{"formula": "triclinic CuMg2As2O8", "sg": "P-1", "case": "(001) surface plane, 18.6 Å thick film", "xc": "HISS", "largest spin moment on one atom [μB]": 0.798}